{"formula": "Ag5F4Cl", "sg": "I4/m", "xc": "DFT (PBEsol)", "density of electronic states g(E) within roughly 0.2 eV on either side of the Fermi level [states/eV per atom]": 0.169}